First-principles data

At the r2SCAN level, a Ga atom (bonded to 4 O; 3.89 Å from the defect) at interstitial H (charge -1; as a hydroxyl; nearest metals Ga at 2.4 Å, Ga at 2.6 Å, Ga at 2.8 Å, Ga at 2.8 Å and Ga at 2.9 Å) in glassy Ga$_{2}$O$_{3}$ (remark: not checked against measurements; a learned potential made the glass; metals trap two of the electrons; without the cell's charged background, about 0.2 eV higher per unit of positive charge; with the core hole its sign may differ) shows a Ga 1s XPS binding energy shift (initial-state approximation) referenced to the mean of all Ga sites in the defect-free film of 0.21 eV and a defect-induced initial-state shift in the Ga 1s binding energy of the same atom of 0.10 eV. According to r2SCAN, a Ga atom (bonded to 4 O; 3.59 Å from the defect) at interstitial H (charge -1; as a hydroxyl; nearest metals In at 2.7 Å, Zn at 2.7 Å, Zn at 2.7 Å, Ga at 2.9 Å and Zn at 3.0 Å) in amorphous phase of In-Ga-Zn-O with 2:1:2 cation stoichiometry (remark: not checked against measurements; a learned potential made the glass; metals trap two of the electrons, and in HSE06 such forms are almost never as stable as charge +1; includes a lasting rearrangement of the glass; without the cell's charged background, about 0.2 eV higher per unit of positive charge; with the core hole its sign may differ) has a Ga 1s XPS binding energy shift (initial-state approximation) referenced to the mean of all Ga sites in the defect-free film of -0.01 eV and a defect-induced initial-state shift in the Ga 1s binding energy of the same atom of 0.01 eV. At the r2SCAN level, a Ga atom (bonded to 4 O; to 5 O without the defect; 2.05 Å from the defect) at an O vacancy (charge +2; the missing O was bonded to 1 In and 2 Ga; nearest metals Ga at 2.1 Å, Ga at 2.4 Å, In at 2.5 Å, Ga at 3.6 Å and Ga at 3.6 Å) in amorphous indium gallium oxide with an atomic In:Ga ratio of 1:5 (remark: not checked against measurements; a learned potential made the glass; includes a lasting rearrangement of the glass; without the cell's charged background, about 0.2 eV higher per unit of positive charge; with the core hole its sign may differ) shows a Ga 1s XPS binding energy shift (initial-state approximation) referenced to the mean of all Ga sites in the defect-free film of 0.64 eV and a defect-induced initial-state shift in the Ga 1s binding energy of the same atom of 0.44 eV. According to r2SCAN, a Ga atom (bonded to 5 O; 2.38 Å from the defect) at interstitial H (charge +1; as a hydroxyl; nearest metals Ga at 2.4 Å, Ga at 2.4 Å, Ga at 2.6 Å, Zn at 2.7 Å and Zn at 3.1 Å) in amorphous gallium zinc oxide with an atomic Ga:Zn ratio of 5:1 (remark: not checked against measurements; a learned potential made the glass; without the cell's charged background, about 0.2 eV higher per unit of positive charge; with the core hole its sign may differ) has a Ga 1s XPS binding energy shift (initial-state approximation) referenced to the mean of all Ga sites in the defect-free film of -0.23 eV and a defect-induced initial-state shift in the Ga 1s binding energy of the same atom of -0.08 eV. At the r2SCAN level, a Ga atom (bonded to 4 O; 3.61 Å from the defect) at interstitial H (charge +1; as a hydroxyl; nearest metals Ga at 2.3 Å, Zn at 2.4 Å, Zn at 2.5 Å, Zn at 2.7 Å and Ga at 2.9 Å) in amorphous phase of In-Ga-Zn-O with 1:3:2 cation stoichiometry (remark: not checked against measurements; a learned potential made the glass; includes a lasting rearrangement of the glass; without the cell's charged background, about 0.2 eV higher per unit of positive charge; with the core hole its sign may differ) shows a Ga 1s XPS binding energy shift (initial-state approximation) referenced to the mean of all Ga sites in the defect-free film of -0.06 eV and a defect-induced initial-state shift in the Ga 1s binding energy of the same atom of 0.00 eV. According to r2SCAN, a Ga atom (bonded to 4 O; 3.49 Å from the defect) at an O vacancy holding one H (charge -1; as H on metal; the missing O was bonded to 1 In and 2 Ga; nearest metals In at 1.8 Å, Ga at 1.8 Å, Ga at 2.4 Å, Ga at 3.2 Å and Ga at 3.3 Å) in amorphous phase of In-Ga-Zn-O with 1:4:1 cation stoichiometry (remark: not checked against measurements; a learned potential made the glass; metals trap two of the electrons, and in HSE06 such forms are almost never as stable as charge +1; without the cell's charged background, about 0.2 eV higher per unit of positive charge; with the core hole its sign may differ) has a Ga 1s XPS binding energy shift (initial-state approximation) referenced to the mean of all Ga sites in the defect-free film of -0.47 eV and a defect-induced initial-state shift in the Ga 1s binding energy of the same atom of 0.05 eV. At the r2SCAN level, a Ga atom (bonded to 4 O and 1 H; to 4 O without the defect; 2.17 Å from the defect) at an O vacancy with one H 3.4 Å away (charge +1; as H on metal; the missing O was bonded to 2 Ga and 1 Zn; the metals nearest to the vacant site are Ga at 1.7 Å, Ga at 2.0 Å, Zn at 2.1 Å, Ga at 3.3 Å and Zn at 3.4 Å) in amorphous gallium zinc oxide with an atomic Ga:Zn ratio of 2:1 (remark: not checked against measurements; a learned potential made the glass; without the cell's charged background, about 0.2 eV higher per unit of positive charge; with the core hole its sign may differ) shows a Ga 1s XPS binding energy shift (initial-state approximation) referenced to the mean of all Ga sites in the defect-free film of 0.31 eV and a defect-induced initial-state shift in the Ga 1s binding energy of the same atom of 0.04 eV. At the r2SCAN level, a Ga atom (neighbours O at 1.82, 1.82 and 1.87 Å; H at 1.66 Å; nearest metal Ga at 3.05 Å; 1.66 Å from the defect) at an O vacancy holding one H (charge +1; as H on metal; the missing O was bonded to 2 Ga and 1 Zn; nearest metals Ga at 1.8 Å, Zn at 2.0 Å, Ga at 2.8 Å, Ga at 3.5 Å and Ga at 3.6 Å) in amorphous gallium zinc oxide with an atomic Ga:Zn ratio of 1:1 (remark: not checked against measurements; a learned potential made the glass; without the cell's charged background, about 0.2 eV higher per unit of positive charge; with the core hole its sign may differ) shows a Ga 1s XPS binding energy shift (initial-state approximation) referenced to the mean of all Ga sites in the defect-free film of 0.61 eV and a defect-induced initial-state shift in the Ga 1s binding energy of the same atom of 0.56 eV. According to r2SCAN, a Ga atom (bonded to 4 O; 3.19 Å from the defect) at interstitial H (charge -1; as a hydroxyl; nearest metals Ga at 2.4 Å, In at 2.7 Å, In at 2.8 Å, Ga at 2.8 Å and In at 3.0 Å) in amorphous indium gallium oxide with an atomic In:Ga ratio of 2:1 (remark: not checked against measurements; a learned potential made the glass; it may ionize in a larger cell; metals trap two of the electrons, and in HSE06 such forms are almost never as stable as charge +1; without the cell's charged background, about 0.2 eV higher per unit of positive charge; with the core hole its sign may differ) has a Ga 1s XPS binding energy shift (initial-state approximation) referenced to the mean of all Ga sites in the defect-free film of 0.13 eV and a defect-induced initial-state shift in the Ga 1s binding energy of the same atom of -0.26 eV. At the r2SCAN level, a Ga atom (bonded to 6 O; to 5 O without the defect; 2.91 Å from the defect) at interstitial H (charge -1; as a hydroxyl; nearest metals In at 2.5 Å, In at 2.5 Å, In at 2.5 Å, Ga at 2.9 Å and Ga at 3.1 Å) in amorphous indium gallium oxide with an atomic In:Ga ratio of 1:2 (remark: not checked against measurements; a learned potential made the glass; metals trap two of the electrons, and in HSE06 such forms are almost never as stable as charge +1; includes a lasting rearrangement of the glass; without the cell's charged background, about 0.2 eV higher per unit of positive charge; with the core hole its sign may differ) shows a Ga 1s XPS binding energy shift (initial-state approximation) referenced to the mean of all Ga sites in the defect-free film of -0.08 eV and a defect-induced initial-state shift in the Ga 1s binding energy of the same atom of 0.13 eV. At the r2SCAN level, a Ga atom (bonded to 4 O; 3.93 Å from the defect) at interstitial H (charge -1; as H on metal; nearest metals Ga at 1.5 Å, In at 2.3 Å, Ga at 3.4 Å, Ga at 3.7 Å and Zn at 3.8 Å) in amorphous phase of In-Ga-Zn-O with 3:2:1 cation stoichiometry (remark: not checked against measurements; a learned potential made the glass; usually not the lowest form at this charge; includes a lasting rearrangement of the glass; without the cell's charged background, about 0.2 eV higher per unit of positive charge; with the core hole its sign may differ) shows a Ga 1s XPS binding energy shift (initial-state approximation) referenced to the mean of all Ga sites in the defect-free film of 0.24 eV and a defect-induced initial-state shift in the Ga 1s binding energy of the same atom of 0.01 eV. According to r2SCAN, a Ga atom (bonded to 4 O; 2.46 Å from the defect) at two interstitial H from a split H2 (charge 0; as one H on metal and a hydroxyl; the metals nearest to either H are Zn at 1.6 Å, Ga at 2.5 Å, Zn at 2.5 Å, Ga at 3.2 Å and In at 3.7 Å) in InGaZnO$_{4}$ in a low-density amorphous state at 4.75 g/cm³ (remark: not checked against measurements; a learned potential made the glass; with the core hole its sign may differ) has a Ga 1s XPS binding energy shift (initial-state approximation) referenced to the mean of all Ga sites in the defect-free film of 0.15 eV and a defect-induced initial-state shift in the Ga 1s binding energy of the same atom of 0.19 eV.